ZnW2O6 (P21/c) by r²SCAN → magnetic moment 0.00 μB/atom